compound, system, method, remark, net Bader charge on the adsorbate [e], work function change on adsorption [eV], highest harmonic wavenumber of the adsorbate [cm-1]
MoOCl4 on O/Mo(110) at an O precoverage of 5.3 atoms/nm², surface cell area 1.12 nm², rev-vdW-DF2, "the layer rearranges into a higher form than its reference, and a lower one may exist; an adsorbed state may be short-lived; it may split as it lands", -2.07, 0.81, 428